First-principles data

Formula & Case & Functional & Remark & Result \\
\hline
amorphous indium gallium zinc oxide with an atomic ratio of In:Ga:Zn = 1:2:1 & O atom (bonded to 1 In and 2 Ga at 1.88 to 2.11 Å), pristine, quenched model 2 & DFT (r2SCAN) & such values missed their lab check; a learned potential made the glass & ¹⁷O quadrupole coupling C_Q (eQV_zz/h) 4.25 MHz; EFG asymmetry parameter η 0.38 \\
amorphous In-Zn mixed oxide with a molar In-to-Zn ratio of 1:3 & O atom (bonded to 2 In and 1 Zn; to 2 In and 2 Zn without the defect; 2.44 Å from the defect) at an O vacancy holding two H (charge +2; as one H on metal and a hydroxyl; the missing O was bonded to 2 In and 2 Zn; nearest metals Zn at 1.8 Å, Zn at 2.3 Å, In at 2.5 Å, In at 2.6 Å and Zn at 2.8 Å) & LAK on r2SCAN geometries & such values missed their lab check; a learned potential made the glass & ¹⁷O quadrupole coupling C_Q (eQV_zz/h) 4.26 MHz \\
low-density amorphous InGaZnO4 (5.24 g/cm³) & O atom (bonded to 1 In and 2 Ga; 3.56 Å from the defect) at interstitial H (charge +1; as a hydroxyl; nearest metals In at 2.8 Å, Zn at 2.9 Å, In at 3.0 Å, Zn at 3.0 Å and In at 3.1 Å) & HSE06 on r2SCAN geometries & such values missed their lab check; a learned potential made the glass; includes a lasting rearrangement of the glass & ¹⁷O quadrupole coupling C_Q (eQV_zz/h) 5.68 MHz \\
amorphous In-Ga-Zn oxide (In:Ga:Zn = 4:2:3) & O atom (bonded to 2 In and 2 Zn; 2.98 Å from the defect) at interstitial H (charge +1; as a hydroxyl; nearest metals Zn at 2.2 Å, Zn at 2.6 Å, In at 2.6 Å, In at 2.7 Å and In at 2.8 Å) & LAK on r2SCAN geometries & such values missed their lab check; a learned potential made the glass; the sign means little, as η is near 1 & ¹⁷O quadrupole coupling C_Q (eQV_zz/h) -1.66 MHz \\
amorphous In-Ga mixed oxide with a molar In-to-Ga ratio of 1:1 & O atom (of a hydroxyl; neighbours Ga at 1.92 Å (which has 5 O), In at 2.21 Å (4 O), In at 2.65 Å (7 O); H at 1.013 Å; 1.01 Å from the defect) at interstitial H (charge -1; as a hydroxyl; nearest metals Ga at 2.3 Å, In at 2.5 Å, In at 2.7 Å, In at 2.7 Å and In at 2.9 Å) & LAK on r2SCAN geometries & such values missed their lab check; a learned potential made the glass; metals trap two of the electrons, and in HSE06 such forms are almost never as stable as charge +1; the sign means little, as η is near 1 & ¹⁷O quadrupole coupling C_Q (eQV_zz/h) -3.64 MHz; EFG asymmetry parameter η 0.89 \\
In2O3 (amorphous) & O atom (bonded to 3 In; 1.71 Å from the defect) at interstitial H (charge +1; as a hydroxyl; nearest metals In at 2.4 Å, In at 2.4 Å, In at 2.8 Å, In at 2.9 Å and In at 3.3 Å) & LAK on r2SCAN geometries & such values missed their lab check; a learned potential made the glass & ¹⁷O quadrupole coupling C_Q (eQV_zz/h) 3.63 MHz \\
amorphous indium gallium zinc oxide with an atomic ratio of In:Ga:Zn = 5:1:6 & O atom (bonded to 3 In and 1 Zn; 2.66 Å from the defect) at an O vacancy (charge +2; the missing O was bonded to 1 In and 3 Zn; nearest metals Zn at 2.0 Å, In at 2.3 Å, Zn at 2.4 Å, Zn at 2.5 Å and In at 3.6 Å) & LAK on r2SCAN geometries & such values missed their lab check; a learned potential made the glass & ¹⁷O quadrupole coupling C_Q (eQV_zz/h) 1.59 MHz \\
amorphous Ga-Zn mixed oxide with a molar Ga-to-Zn ratio of 2:1 & O atom (bonded to 2 Ga and 1 Zn; 3.09 Å from the defect) at an O vacancy holding one H (charge +1; as H on metal; the missing O was bonded to 2 Ga and 2 Zn; nearest metals Ga at 1.8 Å, Zn at 2.1 Å, Ga at 2.4 Å, Zn at 2.6 Å and Ga at 3.4 Å) & LAK on r2SCAN geometries & such values missed their lab check; a learned potential made the glass & ¹⁷O quadrupole coupling C_Q (eQV_zz/h) 4.93 MHz \\